Simulation summary

- tetragonal Ba2Se3(110) slab (I4_1md), 12.8-Å-thick slab: r²SCAN+SOC E_vac − E_CBM 3.40 eV
- orthorhombic MnGaB(100) slab (Cmmm), 8.4-Å-thick slab: r2SCAN meta-GGA DOS within ~0.2 eV of EF 0.353 states/eV per atom, DOS spin polarization near EF 8.97 %, highest spin moment of any atom 3.004 Bohr magnetons
- orthorhombic CdHg4Zn2Te7 (Imm2), substitutional Bi impurity at the Te site (Bi_{Te}) (site 3 of 7), 1-in-14 replacement: rMS-RPBEl (remark: doubtful: it includes the strain energy of another functional's geometry) substitutional energy 1.40 eV
- orthorhombic GaAl5P3Sb3 (Pmm2), neutral vacant Al site (Va_{Al}) (next to 4 P), 24-atom simulation cell: DFT (PBEsol) (remark: doubtful: the moment doesn't fit the electron count, so bands are partly filled on this k-mesh) total spin magnetic moment of the cell 0.728 Bohr magnetons, highest spin moment of any atom 0.068 Bohr magnetons
- tetragonal FeCo2PdNi4 (P-4m2): r2SCAN meta-GGA DOS within ~0.4 eV of EF 0.776 states/eV per atom, DOS spin polarization near EF -64.85 %, highest spin moment of any atom 3.050 Bohr magnetons
- tetragonal Pd6AuAg (P4/mmm), neutral Ag-on-Au antisite (Ag_{Au}), relative to the pure elements, supercell of 32 atoms: mBEEF (remark: doubtful: it includes the strain energy of another functional's geometry) formation enthalpy 0.16 eV
- tetragonal CeTiGe(100) slab (P4/nmm), 10.0-Å-thick slab: DFT-LDA (remark: doubtful: it includes the strain energy of another functional's geometry) surface energy γ 1.69 J/m^2
- Zn3Mo2O9 (P21/m), Fe substituting for Mo (site 2 of 2), 1 in 4: DFT (PBEsol) total spin magnetic moment of the cell 2 Bohr magnetons, highest spin moment of any atom 1.222 Bohr magnetons
- trigonal Ta3MoC2 (P3m1), neutral vacant Mo site (Va_{Mo}), 24-atom simulation cell: r2SCAN meta-GGA average nearest-neighbor outward relaxation at the defect site 0.028 angstrom, largest displacement of a host atom 0.085 angstrom
- tetragonal MgHfPt14 (P4/mmm), neutral vacant Pt site (Va_{Pt}) (site 5 of 5), relative to the pure elements, supercell of 32 atoms: r2SCAN meta-GGA formation enthalpy 1.32 eV
- LiZnCl3 (C2/m): HSE06+D3 computed minimum vertical band gap 5.939 eV
- tetragonal Ba2PdAg3Sb4 (P-4m2), neutral H interstitial defect (H_{i}), relative to the pure elements, supercell of 30 atoms: DFT (PBEsol) formation enthalpy 0.17 eV
- orthorhombic Ge5Si7 (Pmm2), substitutional Co impurity at the Si site (Co_{Si}) (site 3 of 7), 1-in-28 replacement: DFT-LDA (remark: doubtful: the moment doesn't fit the electron count, so bands are partly filled on this k-mesh) total spin magnetic moment of the cell 0.821 Bohr magnetons, highest spin moment of any atom 0.527 Bohr magnetons
- monoclinic Sc5TiAs6 (C2/m): HSE03 DOS within ~0.4 eV of EF 0.243 states/eV per atom
- Ca3In3Sn2 (Cmcm): HSE06 hybrid DFT computed bandgap 0.00 eV
- monoclinic TaGaOCl4 (C2), two-dimensional crystal, 2L: HSE06 hybrid DFT computed minimum vertical band gap 3.095 eV, hole eff. mass (directional harmonic avg.) 0.647 m_e
- tetragonal Hg2SeTe(110) slab (I-42d), 4.5-Å-thick slab: r2SCAN meta-GGA surface energy γ 0.13 J/m^2
- monoclinic Co3Pt4Ni2(001) slab (C2/m), 15.0-Å-thick slab: r2SCAN meta-GGA computed bandgap 0.00 eV
- monoclinic In2Ga4P5Sb (Cm), neutral vacant In site (Va_{In}) (next to 4 P), relative to the pure elements, supercell of 36 atoms: PET-OMat-S (machine-learned potential) formation enthalpy 3.39 eV
- Pt2Au, (0001) thin film, parent-cubic {111} orientation, thickness of about 14 Å, with replacement of the outermost platinum by palladium: DFT (PBEsol) DOS within ~0.2 eV of EF 1.048 states/eV per atom
- Ga6NP2As3 (C2), neutral As interstitial, 36-atom cell: HSE06 hybrid DFT (remark: doubtful) total spin magnetic moment of the cell 1 Bohr magnetons
- tetragonal Sc5Sb4S(110) slab (I4/mmm), 8.6-Å-thick slab: DFT (PBEsol) DOS within ~0.2 eV of EF 0.328 states/eV per atom
- monoclinic HfZrSn2S8 (C2/m), neutral Hf self-interstitial (Hf_{i}), relative to the pure elements, supercell of 24 atoms: DFT-LDA (remark: doubtful: it includes the strain energy of another functional's geometry) formation enthalpy -4.54 eV
- Sc3RuAl2 (P4/mmm), neutral Sc-on-Al antisite, 24-atom cell, from the pure elements: WC (remark: doubtful: it includes the strain energy of another functional's geometry) formation enthalpy 1.48 eV